DFT results

formula	symmetry	system	functional	remark	result
zinc-blende InP	F-43m	O on P's site next to interstitial H, charge +2, Cs symmetry, local vibrational mode: the highest of 5, mainly a stretch of O-H	DFT (r2SCAN)	the structure may be metastable in r2SCAN	change in harmonic wavenumber upon deuteration at the defect's H site -984.1 cm⁻¹; H/D wavenumber ratio in the harmonic approximation on deuteration of the defect 1.374; Δω_harm (¹⁶O → ¹⁸O at the defect O) -11.8 cm⁻¹
germanium	-	defect pair of a carbon substitutional and an interstitial hydrogen atom (C_Ge–H_i), at the measured lattice, charge 0, C3v symmetry, local vibrational mode: the 4th highest of 4	DFT (r2SCAN)	-	change in harmonic wavenumber upon deuteration at the defect's H site -15.8 cm⁻¹; H/D wavenumber ratio in the harmonic approximation on deuteration of the defect 1.035; harmonic vibrational frequency shift on substituting ¹³C for the defect's ¹²C -15.7 cm⁻¹
gallium(III) phosphide	-	defect pair of gallium-site silicon and phosphorus-site tellurium (Si_Ga–Te_P), charge 0, C3v symmetry, local vibrational mode: the highest of 3, 2-fold degenerate	DFT (r2SCAN)	-	change in harmonic wavenumber when the defect's silicon-28 atom is replaced by silicon-30 -7.4 cm⁻¹
bixbyite indium sesquioxide	-	defect pair of oxygen-site fluorine and indium-site silicon (F_O–Si_In), charge +2, C1 symmetry, local vibrational mode: the 4th highest of 5, mainly a stretch of O-Si	DFT (r2SCAN)	its lab check passed, but had no case like this	change in harmonic wavenumber when the defect's silicon-28 atom is replaced by silicon-30 -5.1 cm⁻¹
cubic boron arsenide	F-43m, #216	defect pair of arsenic-site silicon and an interstitial hydrogen atom (Si_As–H_i), charge 0, Cs symmetry, local vibrational mode: the 2nd highest of 9	DFT (r2SCAN)	-	change in harmonic wavenumber upon deuteration at the defect's H site -192.3 cm⁻¹; H/D wavenumber ratio in the harmonic approximation on deuteration of the defect 1.225; change in harmonic wavenumber when the defect's silicon-28 atom is replaced by silicon-30 -1.9 cm⁻¹; harmonic frequency shift Δω for ¹⁰B relative to ¹¹B at a boron site 1.22 Å away from the defect's hydrogen 12.3 cm⁻¹
o-hafnium dioxide	Pca2_1, #29	defect pair of hafnium-site scandium and an interstitial hydrogen atom (Sc_Hf–H_i), charge 0, C1 symmetry, local vibrational mode: the highest of 3, mainly a stretch of O-H	DFT (r2SCAN)	-	change in harmonic wavenumber upon deuteration at the defect's H site -988.9 cm⁻¹; H/D wavenumber ratio in the harmonic approximation on deuteration of the defect 1.376; harmonic wavenumber shift Δν for ¹⁸O-for-¹⁶O substitution at one oxygen atom 0.97 Å from the defect's hydrogen -11.2 cm⁻¹
zinc-blende SiGe	F-43m	B on Ge's site next to interstitial O, an ordered alloy, charge -1, Cs symmetry, local vibrational mode: the 3rd highest of 11, an asymmetric Si-B-Si stretch	DFT (r2SCAN)	-	¹¹B→¹⁰B isotope shift of the harmonic frequency for the defect's B atom 23.5 cm⁻¹
gallium(III) arsenide	-	defect pair of arsenic-site silicon and an interstitial lithium atom (Si_As–Li_i), charge 0, C3v symmetry, local vibrational mode: the 4th highest of 4, shared by the defect's Si and Li	DFT (r2SCAN)	-	harmonic isotope shift for ⁷Li → ⁶Li substitution at the defect Li site 13.5 cm⁻¹; change in harmonic wavenumber when the defect's silicon-28 atom is replaced by silicon-30 -3.1 cm⁻¹
tetragonal strontium titanium oxide	I4/mcm, #140	interstitial hydrogen atom (H_i), charge +1, C1 but nearly C2v symmetry, local vibrational mode: the highest of 2, mainly a stretch of O-H	DFT (r2SCAN)	the perfect host has unstable modes in r2SCAN	change in harmonic wavenumber upon deuteration at the defect's H site -984.8 cm⁻¹; H/D wavenumber ratio in the harmonic approximation on deuteration of the defect 1.375; harmonic wavenumber shift Δν for ¹⁸O-for-¹⁶O substitution at one oxygen atom 0.97 Å from the defect's hydrogen -11.4 cm⁻¹
α-Al2O3	R-3c	Y on Al's site next to interstitial O, charge 0, C1 symmetry, local vibrational mode: the 2nd highest of 2, mainly a stretch of Al-O	DFT (r2SCAN)	its lab check passed, but had no case like this; may lie within the host's longitudinal optical band	Δω_harm (¹⁶O → ¹⁸O at the defect O) -6.7 cm⁻¹
ordered Hf0.5Zr0.5O2	Pc, #7	defect pair of hafnium-site tungsten and an interstitial hydrogen atom (W_Hf–H_i), polar orthorhombic phase, Hf and Zr in alternate (001) planes, charge +1, C1 symmetry, local vibrational mode: the highest of 3, mainly a stretch of O-H	DFT (r2SCAN)	-	change in harmonic wavenumber upon deuteration at the defect's H site -971.4 cm⁻¹; H/D wavenumber ratio in the harmonic approximation on deuteration of the defect 1.375; harmonic wavenumber shift Δν for ¹⁸O-for-¹⁶O substitution at one oxygen atom 0.97 Å from the defect's hydrogen -11.2 cm⁻¹
cubic scandium(III) oxide	-	defect pair of a scandium-site vacancy and an interstitial hydrogen atom (V_Sc–H_i), charge 0, C1 symmetry, local vibrational mode: the 4th highest of 4, a bend or wag of H across its bond to O	DFT (r2SCAN)	may lie within the host's longitudinal optical band	harmonic wavenumber shift Δν for ¹⁸O-for-¹⁶O substitution at one oxygen atom 0.98 Å from the defect's hydrogen -2.9 cm⁻¹